First-principles data

At the r2SCAN+rVV10 level, monoclinic (P21/c) HfO2 with Ca on 3.12% of the cation sites and compensating vacancies on 1.56% of the O sites (clamped to the polar phase's (001) plane at -3% biaxial strain, in its own lowest orientation, one quasi-random Hf31CaO63 cell) shows a mass density of 10.340 g/cm^3 and an effective frequency of the polar lattice vibrations of 367 cm-1. According to r²SCAN, a free-standing 0.72 nm thick (100) film of NiAl (Pm-3m) (5 atomic layers, both faces Al-terminated) has a relaxed interlayer distance between layers 1 and 2 from the top of 1.328 angstrom, a relaxed interlayer distance between layers 2 and 3 from the top of 1.495 angstrom and a relaxed interlayer distance between layers 3 and 4 from the top of 1.495 angstrom. According to r2SCAN-D4//PBE0-D3(BJ), the gas-phase reaction Pt(PF3)4 → Pt(PF3)3 + PF3 (remark: not checked against measurements) has a bond dissociation energy at 298 K (as an enthalpy) of 128.3 kJ/mol. At the r2SCAN on HSE06 geometries level, a complex of a phosphorus-on-silicon substitution and a carbon-on-oxygen substitution in low quartz (silica) (charge +1, spin 1, about C1 symmetry, nucleus: Si with 3 O at 1.60 to 1.61 Å and 1 C at 1.82 Å, 1.82 Å from the atom with the most spin) shows a site spin magnetisation (Voronoi-cell integration) of 0.009 electrons. At the rev-vdW-DF2 level, Mo in place of one Cu atom 3.7 Å below the Cu(110) surface (remark: this method missed its lab check on pure metals) shows a formation energy of substitutional Mo on the Cu site (referenced to the elemental solids) of 1.73 eV. According to harmonic transition-state theory on r2SCAN+rVV10//rev-vdW-DF2, Mo(CO)₆* dissociation into Mo(CO)₅* and CO* on H-precovered Mo(110) (4.6 H/nm²) (in-plane cell area 1.75 nm²) (remark: the same calculation in rev-vdW-DF2 missed its lab check on clean surfaces' barriers; may be too fast, as any rise to the separated fragments isn't counted) has a log₁₀ of the forward rate constant k$_{f}$ (s⁻¹) at 200 °C of 11.9, a log₁₀ of the forward rate constant k$_{f}$ (s⁻¹) at 300 °C of 12.0, a log₁₀ of the forward rate constant k$_{f}$ (s⁻¹) at 400 °C of 12.1 and a log10 of the unblocked reaction probability per gas-surface encounter at 300 °C (no blocking by the layer) of 0.0. At the r2SCAN+rVV10 level, an oxygen interstitial in cristobalite-like germanium diselenide (I-42d, no. 122) shows a shortest O–Ge separation, defect charge +2 of 1.82 angstrom and a shortest O–Ge separation, defect charge -2 of 1.83 angstrom. At the LAK on r2SCAN geometries level, InAs (space group F-43m) doped with 2.8×10²⁰ cm⁻³ Ge occupying 1.56% of the As sublattice (ordered doping with neutral centers, lattice parameters constrained to undoped r2SCAN+rVV10 values, excluding spin-orbit coupling) (remark: not checked against measurements) shows an E$_{VBM}$ − E$_{F}$ of 0.104 eV and a Fermi level position below the conduction band minimum of 0.651 eV. According to LAK ΔSCF on r2SCAN geometries, an O atom (neighbours Ga at 1.88 Å (which has 4 O), Zn at 1.93 Å (4 O), Ga at 1.96 Å (5 O)) in amorphous Ga-Zn oxide (Ga:Zn = 1:1) (defect-free, quenched sample 1) (remark: not checked against measurements; a learned potential made the glass) has an O 1s XPS binding energy shift vs. the mean over O atoms in the defect-free film of -0.14 eV. According to collision theory for hard spheres 5 Å across, the abstraction reaction MoOCl$_{3}$ + SiH$_{3}$ → MoOCl$_{2}$ + SiH$_{3}$Cl in the gas phase (remark: not checked against measurements; no saddle was found, and the real rate may be far lower) has a log10 rate constant (upper bound, cm3 molecule-1 s-1, 100 °C, high-P limit) of -9.4, a log10 rate constant (upper bound, cm3 molecule-1 s-1, 200 °C, high-P limit) of -9.3, a log10 rate constant (upper bound, cm3 molecule-1 s-1, 300 °C, high-P limit) of -9.3 and a log10 rate constant (upper bound, cm3 molecule-1 s-1, 400 °C, high-P limit) of -9.2. At the ωB97X-D3(BJ) level, gaseous Nb(NH2)3⁻ (quartet, anion of: triamidoniobium) (remark: a ground state's spin is unsure) shows a niobium–nitrogen distance (centre to ligand) of 2.084 angstrom and a ∠N–Nb–N of 120 deg. At the ωB97M-V/SMD//B3LYP-D4 level, the aqueous-phase hydrolysis of the In-Sb linkage by water in the In(OH)$_{2}$(H$_{2}$O)-SbH$_{2}$ cluster representing InSb (3 extra explicit H2O, pure water, hydrolysis reaction) (remark: this method missed its lab check; no saddle was found, so a constrained structure stands in for it; includes the metal's uptake of water; the metal may hold too few waters) shows a Gibbs energy at 25 °C of the second transition state, where the indium–antimony bond breaks, referenced to infinitely separated reactants of 69.9 kJ/mol. At the LAK on r2SCAN geometries level, an O atom (bonded to 1 Ga and 2 Zn; 3.67 Å from the defect) at an O vacancy (charge 0; the missing O was bonded to 2 In and 2 Zn; nearest metals Zn at 1.7 Å, Zn at 1.8 Å, In at 2.4 Å, In at 2.7 Å and Zn at 2.7 Å) in a-In–Ga–Zn–O with cation ratio In:Ga:Zn = 5:1:3 (remark: such values missed their lab check; a learned potential made the glass) shows a C_Q(¹⁷O) of 4.05 MHz. According to r2SCAN-D4//ωB97X-D3(BJ), the gas-phase dissociative electron attachment e⁻ + Hmmp → (CH3)2COH + CH2OMe⁻ (rearranged) (parent molecule: 1-methoxy-2-methyl-2-propanol) (remark: not checked against measurements) has a 0 K thermochemical threshold energy of 1.42 eV. According to LDA, rutile-type TiO$_{2}$ with 2 substitutional Sc on the Ti sublattice and 1 vacancy on the O sublattice per 8-formula-unit cell (epitaxial (110) film at 0% biaxial strain, lowest in energy of the configurations tested, Imm2, referred to ideal rutile axes, a ≤ b) (remark: the same calculation in r2SCAN+rVV10 missed its lab check; for one orientation of the dopants; r2SCAN+rVV10 missed a lab check of how strain shifts anatase's soft mode; undoped rutile TiO2 comes out much too soft) has an ω$_{soft}$ (E ∥ a) of 225 cm-1, a b-axis soft-mode frequency of 225 cm-1, a soft-mode frequency along the c axis of 275 cm-1, a fraction of the a-axis ionic permittivity due to the soft mode of 0.39, a b-axis soft-mode contribution normalized to the b-axis ionic dielectric constant of 0.39 and a soft-mode dielectric strength normalised to the sum over all polar phonons (E ∥ c) of 0.50. According to CCSD(T)//ωB97X-D3(BJ), the gas-phase dissociative ionization e⁻ + SiH3Cl → SiH3 + Cl⁺ + 2 e⁻ (remark: not checked against measurements) has a 0 K thermochemical threshold energy of 17.50 eV.